{"compound": "ruthenium vanadium oxide RuVO4", "space_group": "No. 65", "system": "(1 0 0) facet, d_slab = 13.0 Å", "method": "PBE", "electronic density of states near the Fermi level (within about 0.2 eV) [states/eV per atom]": 0.564}